Computed values

Q: What does r2SCAN+rVV10 give for Cs3HoSb2 (space group Ibam)?
A: The heat of formation is -0.82 eV per atom.

Q: What does r2SCAN+rVV10 give for Ag2Cl8NpSr (space group P-1, No. 2)?
A: The heat of formation is -1.82 eV per atom.

Task: estimate the DFT (r2SCAN) result for SnTiZr3 (space group P2_1/c, No. 14).
Answer: heat of formation -0.27 eV per atom

Task: estimate the DFT (r2SCAN) result for Al3IrPd2 (space group P4/mmm, No. 123).
Answer: heat of formation -0.93 eV per atom

Task: estimate the DFT (r2SCAN) result for Cu2O6TeTl2 (space group C2/m, No. 12).
Answer: heat of formation -0.87 eV per atom

Task: estimate the DFT (r2SCAN) result for Hf5P8Sc3 (space group R-3m, No. 166).
Answer: heat of formation -1.53 eV per atom

Q: What does DFT (r2SCAN) give for GaIrZr2 (space group P2_1/m, No. 11)?
A: The heat of formation is -0.84 eV per atom.

Task: estimate the DFT (r2SCAN) result for Al2O3 (space group P1, No. 1).
Answer: heat of formation -3.21 eV per atom
As measured, Al2O3 (phase not stated) has a formation enthalpy of -1669.8 kJ/mol (298 K).

Q: What does r2SCAN+rVV10 give for CrP2RbS5Se2 (space group C2, No. 5)?
A: The heat of formation is -0.67 eV per atom.

Task: estimate the r2SCAN+U result for MgNi2O4 (space group I4_1/amd, No. 141).
Answer: heat of formation -1.56 eV per atom

Task: estimate the DFT (r2SCAN) result for AlBTa4 (space group P4/mcc, No. 124).
Answer: heat of formation -0.45 eV per atom

Task: estimate the r2SCAN+U+rVV10 result for CrF3H3N (space group Aem2, No. 39).
Answer: heat of formation -1.78 eV per atom

Task: estimate the DFT (r2SCAN) result for Y4C2TeS (space group P-6m2).
Answer: heat of formation -1.29 eV per atom

Task: estimate the DFT (r2SCAN) result for Al2Ga5Mg2 (space group P-1, No. 2).
Answer: heat of formation 0.04 eV per atom

Q: What does DFT (r2SCAN) give for Au2Zr (space group P6/mmm, No. 191)?
A: The heat of formation is -0.57 eV per atom.

Task: estimate the DFT (r2SCAN) result for Lu2MoO6 (space group C2/c).
Answer: heat of formation -3.16 eV per atom

Q: What does r2SCAN+rVV10 give for Sr4S3 (space group R-3m)?
A: The heat of formation is -2.09 eV per atom.

Q: What does DFT (r2SCAN) give for Mo3Sc4 (space group Cmme, No. 67)?
A: The heat of formation is 0.10 eV per atom.

Task: estimate the DFT (r2SCAN) result for Pd2Sr2Zn15 (space group R-3m, No. 166).
Answer: heat of formation -0.29 eV per atom

Task: estimate the DFT (r2SCAN) result for Ti4Bi2N (space group I4/mmm).
Answer: heat of formation -0.70 eV per atom

Q: What does DFT (r2SCAN) give for GdO6OsRa2 (space group Fm-3m, No. 225)?
A: The heat of formation is -2.67 eV per atom.

Q: What does DFT (r2SCAN) give for GaK (space group Pnma, No. 62)?
A: The heat of formation is -0.12 eV per atom.

Task: estimate the DFT (r2SCAN) result for Ba2CaMg3Sn4 (space group P-4m2, No. 115).
Answer: heat of formation -0.60 eV per atom

Task: estimate the r2SCAN+rVV10 result for CdCl3H (space group P2_1/m, No. 11).
Answer: heat of formation -1.09 eV per atom